With GGA-PBEsol, we obtain for Lu4Te3S3 (space group Pm) a B$_0$ of 38 GPa.
Calculations on VSb2 (space group I4/mcm) with HSE (remark: without LO-TO splitting) yield an ω$_{max}$(Γ) of 263 1/cm.